We ran RPA@r²SCAN on K₂Cd in P6/mmm, hexagonal and found that its enthalpy of formation is 0.1 eV atom⁻¹.

When Ca₄RhGa₃ in Pmm2, orthorhombic is calculated with LAK (remark: doubtful: it includes the strain energy of another functional's geometry), the enthalpy of formation is -0.5 eV atom⁻¹.

When Sc₆Ru₃Pd₂ in Immm, orthorhombic is calculated with PET-OMat-S (machine-learned potential), the enthalpy of formation is -0.6 eV atom⁻¹.

We ran LDA on Cs₂PdCdBr₆ in I4/mmm, tetragonal (remark: doubtful: it includes the strain energy of another functional's geometry) and found that its enthalpy of formation is -1.3 eV atom⁻¹.

We ran r²SCAN on ordered Hf₀.₅Zr₀.₅Ag₂ in Immm, orthorhombic and found that its enthalpy of formation is 0.0 eV atom⁻¹.

We ran PET-OMat-S (machine-learned potential) on Mo₄Pd₅Pt₃ in C2, monoclinic and found that its enthalpy of formation is -0.2 eV atom⁻¹.

When LiGaSTe in P3m1 is calculated with r²SCAN+rVV10 (remark: doubtful: it includes the strain energy of another functional's geometry), the enthalpy of formation is -0.5 eV atom⁻¹.

When CdSn₂Se₃ in I4/mmm, tetragonal is calculated with r²SCAN, the enthalpy of formation is -0.5 eV atom⁻¹.

When SnCdSeTe in R3m, rhombohedral is calculated with HSE06 (remark: doubtful: it includes the strain energy of another functional's geometry), the enthalpy of formation is -0.4 eV atom⁻¹.

We ran HSE06 on Sr₂CuSb in Fm3̄m, cubic and found that its enthalpy of formation is -0.6 eV atom⁻¹.

We ran r²SCAN on SnGeSi₄ in Cm, monoclinic and found that its enthalpy of formation is 0.1 eV atom⁻¹.

When Rb₂AuBi in Cmcm, orthorhombic is calculated with WC, the enthalpy of formation is -0.4 eV atom⁻¹.